Computed values

formula, system, method, remark, result
"AlN(0001) with every outermost Al singly capped (OH:H2O = 3:1), after adsorptive uptake of 8.0 HCl nm⁻²", 1.00 nm² cell, r²SCAN+rVV10, "a rebuilt layer, which a real surface needn't reach; from a provisional projection; the polar slab has an unscreened field; the starting surface has a lower form", "back-bond strength as mean ICOHP before modification, Al–N bonds that stay intact at surface Al bonding to 1 added Cl -5.72 eV; post-modification mean ICOHP of surviving back bonds to N at surface Al bonded to 1 added Cl -5.50 eV"
"(10-10) surface of β-Si3N4 bearing 4.5 NH2 and 4.5 NH per nm², after 1.5 NH2 per nm² were replaced by Cl", 1.32 nm² cell, r²SCAN+rVV10, from a provisional projection, "back-bond strength as mean ICOHP before modification, Si–N bonds that stay intact at surface Si bonding to 1 added Cl -8.15 eV; post-modification mean ICOHP of surviving back bonds to N at surface Si bonded to 1 added Cl -8.24 eV"